We ran TM on Mn5Fe2 in C2/c and found that its DOS within ~0.4 eV of E_F is 1.226 states/eV per atom.

We ran r²SCAN on PtAgBi6 in R-3 (remark: without LO-TO splitting) and found that its highest phonon wavenumber at q = 0 (without LO–TO splitting) is 129 cm⁻¹.

We ran PBEsol on a neutral Ge vacancy (site 5 of 9) in Ge9Si7 in R3m (48-atom cell, Ge-rich) (remark: doubtful) and found that its E_f is 2.11 eV.

When Na2ScSbS4 in P2/m is calculated with SG4, the average volume per atom is 21.0 Å^3/atom.

When a neutral missing Al atom (v_Al) in Pd4In3Al in R3 (simulation box of 32 atoms) is calculated with HISS, the DOS within ~0.4 eV of E_F is 0.305 states/eV per atom.

When a (010) film of Mg2BN2Br (thickness of about 10 Å, with substitution of the outermost B by Al) is calculated with WC, the EA is 3.07 eV.

When LiSr4Fe3O12 in Im-3m is calculated with LDA (remark: doubtful), the near-E_F spin polarization is 16.72 %.

When the (010) surface of ZrTiPt2Si2 in Pmc2_1 (thickness t = 14.9 Å) is calculated with PBEsol, the surface energy is 2.51 J/m^2.

When a Sn substitutional on In (Sn_In) (10-fold site) in Au6AgIn2Sb in Cm (substitution level 1/6) is calculated with r²SCAN, the substitution energy E_sub is 0.44 eV.

When a neutral Mo self-interstitial (Mo_i) in TaWMo2Se8 in Cm (24-site supercell, all Δμ = 0 relative to the elemental phases) is calculated with optB88-vdW (remark: doubtful: it includes the strain energy of another functional's geometry), the E_f is 1.90 eV.

When a neutral missing Ga atom (v_Ga) (site 2 of 4) in Ga4Al2P5As in P3m1 (simulation box of 36 atoms) is calculated with PBEsol+SOC, the max. atomic spin moment m_s is 0.248 μB and the maximum on-site orbital magnetic moment (absolute value) is 0.000 μB.

We ran MACE-MPA-0 (machine-learned potential) on VCr3Fe10 in Amm2 and found that its average volume per atom is 11.9 Å^3/atom.

When a Te substitutional on Hg (Te_Hg) in Cu2HgSiSe4 in Pmn2_1 (substitution level 1/4) is calculated with HSE12, the calculated maximum gap around the Fermi energy is 0.773 eV, the calculated ε(lowest unoccupied) − ε(highest occupied) is 0.773 eV, the total spin moment per cell is 2 μB and the max. atomic spin moment m_s is 0.601 μB.

When a sheet of MgZnSn6O8 is calculated with PBEsol, the calculated band-gap energy is 0.89 eV.

We ran vdW-DF3-opt1 on the (110) surface of Ti4AgAl5 in P4/mmm (thickness t = 6.0 Å) and found that its DOS within ~0.2 eV of E_F is 1.083 states/eV per atom.

When the (100) surface of SrMg2Rh2 in P4/mbm (11.6 Å film) is calculated with WC, the calculated band-gap energy is 0.00 eV.

We ran LDA on the (010) surface of Sc2Ge2Se5 in Cm (thickness t = 10.9 Å) and found that its EA is 3.83 eV.

When the (110) surface of ZnAl3 in P4/mmm (6.0 Å film) is calculated with HISS, the calculated band-gap energy is 0.00 eV.

When CaLa2Zn in P4mm is calculated with PET-MAD-S 1.6 (machine-learned potential), the elastic stiffness constant C44 is 20.12 GPa, the Poisson's ratio (Voigt–Reuss–Hill average) is 0.273, the polycrystalline longitudinal elastic wave velocity v_l is 2.919 km/s, the speed of sound (shear waves, polycrystal) is 1.630 km/s and the θ_D^el is 170.7 K.

When Ga8Al2N4As3P3 in Pm is calculated with SevenNet-l3i5 (machine-learned potential), the B_0 is 88 GPa.

We ran HSE06 on a neutral missing C atom (v_C) in Ti2AlC in R-3m (28-site supercell, all Δμ = 0 relative to the elemental phases) (remark: doubtful: it includes the strain energy of another functional's geometry) and found that its E_f is 3.54 eV.

We ran HSE06 on Ba2CaRuO6 in Fm-3m (remark: not the ground state; doubtful: the run may have ended in a false, metastable or unconverged electronic or spin state) and found that its DOS within ~0.2 eV of E_F is 0.423 states/eV per atom.

We ran LDA on the (100) surface of Zn5SeTe4 in I-4m2 (thickness t = 4.2 Å) and found that its EA is 3.39 eV.

When a neutral missing S atom (v_S) (site 4 of 4) in a sheet of Hf3PtS8 (simulation box of 36 atoms) is calculated with HISS (remark: doubtful), the EA is 4.77 eV.